C6H4Ag2N4 in P21/c, holes; HSE06+SOC; thermoelectric power (TEP) at room temperature with doping of 1e+18 per cubic centimetre: 634 μV/K; thermoelectric power (TEP) at room temperature with doping of 1e+19 per cubic centimetre: 436 μV/K; thermoelectric power (TEP) at room temperature with doping of 1e+20 per cubic centimetre: 241 μV/K; thermoelectric power (TEP) at room temperature with doping of 1e+21 per cubic centimetre: 79 μV/K
tetragonal yttrium niobate in No. 88, electron carriers; r²SCAN+SOC; maximum power factor per unit relaxation time (PF/τ) at room temperature: 19 ×10¹⁰ W/(m K² s); maximum power factor per unit relaxation time (PF/τ) at 600 K: 33 ×10¹⁰ W/(m K² s); maximum power factor per unit relaxation time (PF/τ) at 900 K: 36 ×10¹⁰ W/(m K² s)
Rb3K5H8 in R-3m, at 300 K; DFT (r2SCAN); phonon frequency at 50% of cumulative κ$_{lat}$ (grain size 100 nm): 48 1/cm; phonon frequency at 90% of cumulative κ$_{lat}$ (grain size 100 nm): 110 1/cm
Cs2AsOF5 in I4mm; DFT (r2SCAN); phonon cut-off frequency ν$_{max}$: 887 1/cm; highest LO phonon frequency at Γ: 887 1/cm; average phonon frequency ⟨ω⟩: 271 1/cm; Debye temperature from the mean phonon frequency: 521 K; largest gap in the phonon spectrum: 276 1/cm; phonon zero-point energy E$_{ZP}$: 50.5 meV atom⁻¹
LiDyO$_{2}$ in No. 62, holes in the valence band; r²SCAN+SOC (remark: The holes are so heavy that they may hop rather than move in bands, which the calculation assumes); thermoelectric power (TEP) at 600 K with doping of 1e+18 per cubic centimetre: 857 μV/K; thermoelectric power (TEP) at 600 K with doping of 1e+19 per cubic centimetre: 658 μV/K; thermoelectric power (TEP) at 600 K with doping of 1e+20 per cubic centimetre: 460 μV/K; thermoelectric power (TEP) at 600 K with doping of 1e+21 per cubic centimetre: 264 μV/K
carbon dioxide in No. 136; r²SCAN+rVV10; 1D u$_{rms}$(C) at 298 K: 0.196 Å; 1D u$_{rms}$(O) at 298 K: 0.222 Å
Li$_{2}$SnSe$_{3}$ in No. 9, holes in the valence band; r²SCAN+SOC; thermoelectric power (TEP) at room temperature with doping of 1e+18 per cubic centimetre: 510 μV/K; thermoelectric power (TEP) at room temperature with doping of 1e+19 per cubic centimetre: 315 μV/K; thermoelectric power (TEP) at room temperature with doping of 1e+20 per cubic centimetre: 144 μV/K; thermoelectric power (TEP) at room temperature with doping of 1e+21 per cubic centimetre: 54 μV/K
α-magnesium pyrovanadate; DFT (r2SCAN); phonon cut-off frequency ν$_{max}$: 1025 1/cm; highest LO phonon frequency at Γ: 1025 1/cm; average phonon frequency ⟨ω⟩: 423 1/cm; Debye temperature from the mean phonon frequency: 811 K; largest gap in the phonon spectrum: 96 1/cm; phonon zero-point energy E$_{ZP}$: 78.6 meV atom⁻¹
ZrMnP in Pnma; DFT (r2SCAN); coefficient of thermal expansion (CTE) in the a direction at room temperature: 10.3 ×10⁻⁶ K⁻¹; linear thermal expansion coefficient α$_{b}$ at room temperature: 10.0 ×10⁻⁶ K⁻¹; axial thermal expansivity α$_{c}$ at room temperature: 12.0 ×10⁻⁶ K⁻¹
Sr$_{2}$ScInS$_{5}$ in No. 36; DFT (r2SCAN); Fröhlich polaron constant α of conduction electrons: 2.04; conduction-band polaron binding energy: 68 meV; electron polaron effective mass: 0.96 m_e; hole–LO-phonon Fröhlich coupling α$_{h}$: 2.45; polaron binding energy E$_{p}$ (holes): 84 meV; hole effective mass including the polaron correction: 1.7 m_e
KAlTe$_{2}$ in No. 140, T = 600 K; r²SCAN+rVV10; lattice thermal conductivity along the a axis within a single 100 nm grain: 0.50 W/(m K); κ$_{L}$ along b in a single 100 nm grain: 0.50 W/(m K); lattice contribution to the thermal conductivity along c within one grain of size 100 nm: 1.8 W/(m K)
AgGaSeS in No. 9; DFT (r2SCAN); ΔE$_{f}$: -0.58 eV atom⁻¹
KCuHfS$_{3}$ in No. 63, holes in the valence band; r²SCAN+SOC (remark: The undoped crystal's own electrons and holes change the coefficient by 10 μV/K or more up to 10¹⁸ per cm³ at 900 K, and the second set's often at heavier doping and lower temperature too. Those values hang on the gap, and on giving electrons and holes the same relaxation time. r2SCAN usually makes a gap too narrow. HSE06 gives these bands a gap of 1.64 eV); maximum power factor per unit relaxation time (PF/τ) at room temperature: 8.4 ×10¹⁰ W/(m K² s); maximum power factor per unit relaxation time (PF/τ) at 600 K: 16 ×10¹⁰ W/(m K² s); maximum power factor per unit relaxation time (PF/τ) at 900 K: 23 ×10¹⁰ W/(m K² s)
Sr$_{6}$Te$_{3}$SeS$_{2}$ in No. 12, T = 300 K; r²SCAN+rVV10; lattice thermal conductivity along the a axis within a single 100 nm grain: 2.8 W/(m K); κ$_{L}$ along b in a single 100 nm grain: 2.6 W/(m K); lattice contribution to the thermal conductivity along c within one grain of size 100 nm: 3.1 W/(m K)
ZrTaN in No. 129; DFT (r2SCAN); SC gap: 0.29 meV; relative width of the superconducting gap distribution: 180 %; London penetration depth λ$_{L}$: 46 nm; superconducting coherence length: 280 nm; phonon-enhanced Sommerfeld coefficient: 4.6 mJ/(K² mol of formula units); DOS at E$_{F}$ summed over both spin channels: 0.43 per eV per atom
arsenopyrite-type cobalt diantimonide; r²SCAN+SOC (remark: The undoped crystal's own electrons and holes change the coefficient by 10 μV/K or more up to 10²⁰ per cm³ at 300 K, up to 10²⁰ at 600 K and up to 10²¹ at 900 K, and the second set's often at heavier doping and lower temperature too. Those values, of which some even have their sign reversed, hang on the overlap, and on giving electrons and holes the same relaxation time. HSE06 gives these bands no gap); undoped electrical conductivity normalised by relaxation time τ (third principal axis, 300 K): 11 ×10¹⁸ per Ω m s; undoped electrical conductivity normalised by relaxation time τ (third principal axis, 600 K): 18 ×10¹⁸ per Ω m s; undoped electrical conductivity normalised by relaxation time τ (third principal axis, 900 K): 25 ×10¹⁸ per Ω m s
AgCu$_{2}$SbS$_{4}$ in No. 121; r²SCAN+SOC (remark: The undoped crystal's own electrons and holes change the coefficient by 10 μV/K or more up to 10¹⁹ per cm³ at 300 K, up to 10²⁰ at 600 K and up to 10²⁰ at 900 K, and the second set's often at heavier doping and lower temperature too. Those values, of which some even have their sign reversed, hang on the gap, and on giving electrons and holes the same relaxation time. r2SCAN usually makes a gap too narrow. HSE06 gives these bands a gap of 0.72 eV); carrier concentration n = p in the undoped material at room temperature: 1.3e+18 per cm³; carrier concentration n = p in the undoped material at 600 K: 9.1e+18 per cm³; carrier concentration n = p in the undoped material at 900 K: 4e+19 per cm³
calcium metatantalate in No. 12, holes in the valence band; HSE06+SOC; thermoelectric power (TEP) at room temperature with doping of 1e+18 per cubic centimetre: 636 μV/K; thermoelectric power (TEP) at room temperature with doping of 1e+19 per cubic centimetre: 439 μV/K; thermoelectric power (TEP) at room temperature with doping of 1e+20 per cubic centimetre: 249 μV/K; thermoelectric power (TEP) at room temperature with doping of 1e+21 per cubic centimetre: 115 μV/K
Y$_{3}$VO$_{6}$ in No. 36; r²SCAN+U (remark: without LO-TO splitting); ω$_{max}$(Γ): 642 1/cm
Ca$_{4}$P$_{2}$Te in No. 122, T = 300 K; r²SCAN+rVV10; lattice thermal conductivity along the a axis within a single 100 nm grain: 1.4 W/(m K); κ$_{L}$ along b in a single 100 nm grain: 1.4 W/(m K); lattice contribution to the thermal conductivity along c within one grain of size 100 nm: 1.8 W/(m K)
La$_{2}$Ag$_{2}$O$_{2}$SeS in No. 99; DFT (r2SCAN) (remark: signs depend on the cell's orientation); piezoelectric charge constant (d$_{15}$): 6.2 pC/N; piezoelectric charge constant (d$_{31}$): 0.2 pC/N; piezoelectric charge constant (d$_{33}$): 0.4 pC/N
MgAlBO$_{4}$ in No. 62, T = 300 K; DFT (r2SCAN); lattice thermal conductivity: 19 W/(m K); lattice thermal conductivity without isotope scattering: 19 W/(m K); phonon thermal conductivity for a grain size of 100 nm: 12 W/(m K); phonon thermal diffusivity: 6.7 mm²/s; ρc_v: 2.86 MJ/(m³ K); anharmonic phonon line width in % of frequency (heat-capacity-weighted average): 0.95
MnZr(BO$_{3}$)$_{2}$ in No. 148, T = 600 K; r²SCAN+U; lattice thermal conductivity along the a axis within a single 100 nm grain: 3.3 W/(m K); κ$_{L}$ along b in a single 100 nm grain: 3.3 W/(m K); lattice contribution to the thermal conductivity along c within one grain of size 100 nm: 2.1 W/(m K)
lithium disilicate in No. 37; DFT (r2SCAN); max. EO coefficient r$_{ij}$: 0.83 pm/V; maximum electro-optic figure of merit n³r: 3.15 pm/V; highest n³r normalized by the relative permittivity in the field direction: 0.59 pm/V